Sn₂SiGe₃ (P3m1), In replacing Sn (next to 3 Ge and 1 Si), 1 of 8 replaced by MS2 => electronic density of states near the Fermi level (within about 0.4 eV) 0.139 states/eV per atom
TiCo (Pm-3m), Zr replacing Ti, 1 of 16 replaced by DFT-PBEsol => unit-cell parameter a 2.949 Å, doped-site bond distance d_avg, averaged over the 8 nearest neighbours 2.633 Å, relative variation of the volume per atom 1.427 %
Y₂LuScTa₄O₁₆ (C2) by SCAN => theoretical band gap 4.35 eV
ordered In₀.₅Ga₀.₅Sb (P3m1) by PET-MAD-S 1.6+D3(BJ) (machine-learned potential) => formation energy -0.18 eV/atom